Computed values

formula & space group & system & functional & remark & result \\
\hline
CrB-type YSi & - & - & HISS & - & density of electronic states g(E) within roughly 0.4 eV on either side of the Fermi level 0.395 states/eV per atom \\
SnGe & Cm, no. 8 & neutral Ge_Sn (next to 3 Ge and 1 Sn), 36-atom cell & r2SCAN & - & density of electronic states g(E) within roughly 0.4 eV on either side of the Fermi level 0.076 states/eV per atom \\
Cu2InMnSe4 & I-42m, no. 121 & - & r2SCAN & - & density of electronic states g(E) within roughly 0.4 eV on either side of the Fermi level 0.397 states/eV per atom; electron spin polarization in an energy window around EF 60.11 %; largest atomic spin magnetic moment 4.236 μB \\
fluorite-type PtAl2 & Fm-3m, no. 225 & - & AM05 & - & density of electronic states g(E) within roughly 0.4 eV on either side of the Fermi level 0.390 states/eV per atom \\
AsP & R-3m, no. 166 & Te_P, 1 in 26 & r2SCAN+rVV10 & - & density of electronic states g(E) within roughly 0.4 eV on either side of the Fermi level 0.212 states/eV per atom \\
WVS3Se & P3m1, no. 156 & - & rVV10 & - & density of electronic states g(E) within roughly 0.4 eV on either side of the Fermi level 0.272 states/eV per atom; electron spin polarization in an energy window around EF -33.43 %; largest atomic spin magnetic moment 0.797 μB \\
VNi2Al & Fm-3m, no. 225 & Fe_Ni, 1 in 16 & r2SCAN & doubtful & density of electronic states g(E) within roughly 0.4 eV on either side of the Fermi level 0.923 states/eV per atom; electron spin polarization in an energy window around EF 1.45 %; net magnetic moment of the simulation cell (spin only) 3.25 μB; largest atomic spin magnetic moment 2.104 μB \\
MoAs2 & C2/m, no. 12 & Ca_Mo, 25% Ca & MS0 & - & density of electronic states g(E) within roughly 0.4 eV on either side of the Fermi level 0.303 states/eV per atom \\
ScCoCuSn & F-43m, no. 216 & neutral V_Sc, 32-atom cell & HISS & - & density of electronic states g(E) within roughly 0.4 eV on either side of the Fermi level 0.538 states/eV per atom \\
CaY3 & P-6m2, no. 187 & Hf_Y (next to 12 Y), 1 in 27 & r2SCAN & - & density of electronic states g(E) within roughly 0.4 eV on either side of the Fermi level 1.544 states/eV per atom \\
Sn4Si3Ge5 & Cm, no. 8 & Ga_Sn (site 2 of 4), 6.25% Ga & LAK & - & density of electronic states g(E) within roughly 0.4 eV on either side of the Fermi level 0.089 states/eV per atom \\
Ir4Rh & C2/m & Pt substituting for Rh, 1 in 6 & HSE03 & - & density of electronic states g(E) within roughly 0.4 eV on either side of the Fermi level 0.828 states/eV per atom \\
CaLa3Te4 & P63/mmc, no. 194 & - & r2SCAN & - & density of electronic states g(E) within roughly 0.4 eV on either side of the Fermi level 0.584 states/eV per atom \\
MgHfCu4 & F-43m & Pt substituting for Cu, 1 in 16 & PBEsol & - & density of electronic states g(E) within roughly 0.4 eV on either side of the Fermi level 0.456 states/eV per atom \\
In2Al4N3P3 & Cm, no. 8 & - & PBEsol & - & density of electronic states g(E) within roughly 0.4 eV on either side of the Fermi level 0.130 states/eV per atom; polycrystalline shear modulus in the Voigt-Reuss-Hill approximation 39.34 GPa; E_VRH 104.6 GPa; Poisson's ratio (Voigt–Reuss–Hill average) 0.329; empirically estimated Vickers hardness 5.940 GPa \\
hexagonal TiB2 & - & Cr_Ti, 12.5% Cr & TPSS & - & density of electronic states g(E) within roughly 0.4 eV on either side of the Fermi level 0.238 states/eV per atom; electron spin polarization in an energy window around EF 15.36 %; net magnetic moment of the simulation cell (spin only) 1.126 μB; largest atomic spin magnetic moment 1.188 μB \\
Ba2GaAl & R3m, no. 160 & neutral Ga_Al, 28-atom cell & HISS & - & density of electronic states g(E) within roughly 0.4 eV on either side of the Fermi level 0.583 states/eV per atom \\
Ru2CuAl3 & P4/mmm, no. 123 & neutral Al_Cu, 24-atom cell & mBEEF & - & density of electronic states g(E) within roughly 0.4 eV on either side of the Fermi level 0.299 states/eV per atom \\
Zr2Zn3 & P4/mbm & neutral Zr interstitial, 30-atom cell & v2-sregTM & - & density of electronic states g(E) within roughly 0.4 eV on either side of the Fermi level 0.659 states/eV per atom \\
In2Al2N3P & Pm, no. 6 & - & r2SCAN & - & density of electronic states g(E) within roughly 0.4 eV on either side of the Fermi level 0.042 states/eV per atom \\
WCo & P63/mmc, no. 194 & Ir_Co, 1 in 18 & rev-vdW-DF2 & - & density of electronic states g(E) within roughly 0.4 eV on either side of the Fermi level 0.931 states/eV per atom \\
Zr2AuAg & I4/mmm, no. 139 & Cd_Ag, 1 in 8 & HLE17 & - & density of electronic states g(E) within roughly 0.4 eV on either side of the Fermi level 1.027 states/eV per atom \\
Nb2GaC MAX phase & - & Hf_Nb, 1 in 16 & HISS & - & density of electronic states g(E) within roughly 0.4 eV on either side of the Fermi level 0.303 states/eV per atom \\
Mg3Rh2PdIn3 & P-62m, no. 189 & Co_Rh, 1 in 6 & HSE06 & - & density of electronic states g(E) within roughly 0.4 eV on either side of the Fermi level 0.355 states/eV per atom; electron spin polarization in an energy window around EF -1.61 %; net magnetic moment of the simulation cell (spin only) 1.226 μB; largest atomic spin magnetic moment 1.687 μB \\